Task: estimate the DFT (PBEsol) result for Ca2MgTl4Al2 (P-1) (P-1 order with 33% unlike pairs).
Answer: electronic DOS in a window of about ±0.4 eV centered on the Fermi energy 0.407 states/eV per atom and energy relative to the ordered C2/m structure 19.90 meV/atom

Task: estimate the GAM result for SrMnSn (P4/nmm) (at 0.5 GPa).
Answer: maximum local spin moment 4.141 μB

Q: What does r2SCAN+D3(BJ) give for VS2H (R3m, rhombohedral)?
A: The theoretical min. direct gap is 2.183 eV.

Task: estimate the r2SCAN meta-GGA result for Mn4CuC2As (P-6m2, hexagonal).
Answer: elastic stiffness c13 85.35 GPa, elastic stiffness c33 171.9 GPa, elastic stiffness c44 69.00 GPa, maximum local spin moment 2.662 μB, Poisson's ratio ν_H in the Hill approximation 0.289 and speed of sound (longitudinal, polycrystalline) 5.640 km s⁻¹

Q: What does SevenNet-0 (machine-learned potential) give for TiV3In2B2 (P3m1)?
A: The volume is 15 Å³ per atom.

Q: What does DFT (PBEsol) give for Cs4RhO4 (C2/m, monoclinic)?
A: The enthalpy of formation is -1.2 eV atom⁻¹.

Task: estimate the HSE06 hybrid DFT result for Pb2MgZnSe4 (Pmmm).
Answer: theoretical bandgap energy 0.0 eV

Q: What does PET-OMat-S (machine-learned potential) give for MgTi2B6 (P6/mmm, hexagonal)?
A: The enthalpy of formation is -0.7 eV atom⁻¹.

Task: estimate the HSE06 hybrid DFT result for LiAg2TaSe4 (Ima2, orthorhombic) (remark: doubtful: it includes the strain energy of another functional's geometry).
Answer: energy relative to the ordered P-42m structure 262.3 meV/atom

Task: estimate the r2SCAN meta-GGA result for RuAgF6 (R-3, rhombohedral).
Answer: magnetic moment per atom 0.4 μ_B/atom

Q: What does r2SCAN meta-GGA give for Ag3Ru4 (R-3m, rhombohedral)?
A: The unit cell dimension a is 2.745 Å, the cell parameter along the c axis is 48.82 Å, the density is 11.38 g cm⁻³, the average nearest-neighbor distance is 2.629 Å, the shortest bond length from Ru to its first coordination sphere is 2.542 Å and the longest Ru–X distance (X = first-shell neighbor) is 2.921 Å.

Q: What does SCAN+rVV10 give for KReF6 (Fm-3m)?
A: The enthalpy of formation is -2.5 eV atom⁻¹.

Task: estimate the r2SCAN meta-GGA result for C2H2N4O12 (P21/c, monoclinic) (-1.2% (010) biaxial strain).
Answer: direction-averaged hole mass m_h (harmonic mean) 3.543 m_e

Q: What does r2SCAN meta-GGA give for Mg5Zn2Se3Te4 (R3m)?
A: The enthalpy of formation is -1.1 eV atom⁻¹.

Task: estimate the HSE06 hybrid DFT result for barium iron tantalate (Ba2FeTaO6) (P4/mmm, tetragonal) (-0.8% (001) biaxial strain) (remark: not the ground state).
Answer: magnetic moment per atom 0.5 μ_B/atom

Q: What does HSE06 hybrid DFT give for In4Al3As4P3 (R3m, rhombohedral)?
A: The theoretical bandgap energy is 1.2 eV.